We ran hybrid DFT (HSE06) on intermetallic LaMo₁₁Ir₄ (space group P1) (middle impurity pair) (remark: doubtful: it includes the strain energy of another functional's geometry) and found that its pair interaction energy (negative = attractive) is -1.730 eV.

When Si₄SeS₃ (space group P1) is calculated with hybrid DFT (HSE06), the hole conductivity effective mass (directional harmonic mean) is 0.455 m_e.